First-principles data

[r2SCAN ΔSCF on r2SCAN+rVV10 geometries] clean (100)-oriented TiN surface, N atom (in C2H6N; bonded to 2 C, and to Ti of the surface) of the adsorbed product of the step SiMe3(NMe2) → SiMe3* + NMe2*, coverage 0.86 per nm² (remark: not checked against measurements; the product may have lower forms): initial-state N 1s CLS (ref.: N bonded to 2 C and Si in gas-phase DMATMS, work function Φ of the adsorbate-free surface added) = -0.41 eV